transition-state theory on optB88-vdW//r²SCAN+rVV10 gives the reaction [C5H7O2]* + Mo(C6H6)2 → [C5H7O2]Mo(C6H6)* + C6H6 at a full inhibitor layer of acetylacetone (enol) (bound by Hacac → C5H7O2* + ½ H2; 3.4 per nm²), less one molecule per cell, on clean TiN(100) (in-plane cell area 1.78 nm², pressure of the gas 10 Pa) (remark: not checked against measurements; its electronic state is in doubt; the top may be a constrained point on the way into the layer; with estimated vibrations) a Arrhenius activation energy of the reaction from the adsorbed state (250 °C) of 1.17 eV and a log10 of the rate constant of the reaction from the adsorbed state in s⁻¹ (250 °C) of 1.5.
transition-state theory on optB88-vdW//r²SCAN+rVV10 gives the reaction [C8H17O3P]H* + HfCl4 → [C8H17O3P]HfCl3* + HCl at a full inhibitor layer of octylphosphonic acid (bound by OctPO3H2 → PC8H18O3* + ½ H2; 5.4 per nm²), less one molecule per cell, on clean (111) surface of copper (in-plane cell area 1.48 nm², pressure of the gas 10 Pa) (remark: not checked against measurements; from a constrained structure, not a true saddle; the reference layer relaxed to a lower form; the top may be a constrained point on the way into the layer; with estimated vibrations) a Arrhenius activation energy of the reaction from the adsorbed state (250 °C) of 1.12 eV, a log10 of the rate constant of the reaction from the adsorbed state in s⁻¹ (250 °C) of 1.3 and a log10 of the reaction probability per collision (250 °C) of -12.8.
transition-state theory on ωB97M-V//r²SCAN+rVV10 gives the reaction O-H* + HfCl4 → O-HfCl3* + HCl at a full inhibitor layer of (dimethylamino)dimethyl(octyl)silane (bound by SiMe2(nOct)(NMe2) + H* → SiC10H23* + C2H7N; 2.8 per nm²), less one molecule per cell, on amorphous SiO2 with 4.1 OH per nm² (1.45 nm² cell, gas at 10 Pa) (remark: not checked against measurements; an unconfirmed saddle; one patch of a glass that a learned potential made; the reference layer relaxed to a lower form; the slab has a lower form; with estimated vibrations) a Arrhenius activation energy of the reaction from the adsorbed state (250 °C) of 0.85 eV, a log10 of the rate constant of the reaction from the adsorbed state in s⁻¹ (250 °C) of 4.9, a log10 of the reverse rate constant in s⁻¹ (250 °C) of 12.3 and a log10 of the reaction probability per collision (250 °C) of -2.3.
transition-state theory on rev-vdW-DF2//r²SCAN+rVV10 gives the reaction HfCp(OMe)3 → C8H13HfO3* + H* (by C-H scission; HfCp(OMe)3 = (cyclopentadienyl)trimethoxohafnium) at a full inhibitor layer of butanethiol (bound by BuSH → C4H9S* + ½ H2; 6.1 per nm²) on clean (110) surface of tungsten (in-plane cell area 1.48 nm², pressure of the gas 10 Pa) (remark: not checked against measurements; from a constrained structure, not a true saddle; the inhibitors move aside, over an unknown barrier; with estimated vibrations) a Arrhenius activation energy of the reaction from the adsorbed state (250 °C) of 5.76 eV, a log10 of the rate constant of the reaction from the adsorbed state in s⁻¹ (250 °C) of -48.4 and a log10 of the reaction probability per collision (250 °C) of -64.1.
transition-state theory on r²SCAN+rVV10 predicts that the reaction O-H* + ZrCp(NMe2)3 → O-Zr(C5H5)(NMe2)2* + HNMe2 (ZrCp(NMe2)3 = (cyclopentadienyl)tris(dimethylamido)zirconium) at a full inhibitor layer of butanethiol (bound by BuSH + OH* → C4H9S* + H2O; 3.3 per nm²), less one molecule per cell, on amorphous HfO2 film surface with an areal OH density of 6.7/nm² (in-plane cell area 1.19 nm², pressure of the gas 10 Pa) (remark: not checked against measurements; an unconfirmed saddle; one patch of a glass that a learned potential made; with estimated vibrations) has a Arrhenius activation energy of the reaction from the adsorbed state (250 °C) of 0.33 eV, a log10 of the prefactor of the reaction from the adsorbed state in s⁻¹ (250 °C) of 10.4, a log10 of the rate constant of the reaction from the adsorbed state in s⁻¹ (250 °C) of 7.2, a log10 of the reverse rate constant in s⁻¹ (250 °C) of 6.7 and a log10 of the reaction probability per collision (250 °C) of -3.2.